First-principles data

With PBEsol, we obtain for BiSbS₃ (R3m) (remark: doubtful: the gap is so narrow that the bands may be crossed or inverted) a computed direct band gap of 0.227 eV.
With HSE06@PBE, we obtain for a two-dimensional (2D) nanosheet of Ge₂SiP₃ (biaxially strained in plane by +3%) a computed direct band gap of 2.156 eV.
In the lab, unstrained ZrBaO3 (cubic perovskite, Pm-3m) shows a smallest direct gap of 5.3 eV (Γ-Γ). With HSE06@PBE, we obtain for cubic ZrBaO₃ ((110) in-plane biaxial strain of -0.8%) a computed direct band gap of 5.189 eV.
With PBE0@PBE, we obtain for SnGe2SiO8 (C2/m) (+3% biaxial strain in the (001) plane) a computed direct band gap of 4.330 eV.